When an F atom (bonded to 3 Mo of the surface; one of 2 alike) of reacted ClF3 (split into Cl (on Mo) and 3 × F (on Mo)) on Mo(110), with half a layer of O in threefold hollows (2×1) (coverage 0.89 per nm²) is calculated with r2SCAN+rVV10 (remark: other products may be lower), the shortest bond length F-Mo (to the surface) is 2.13 Å, the longest bond length F-Mo (to the surface) is 2.32 Å and the height above the adsorbate-free surface's top heavy atom is 0.3 Å.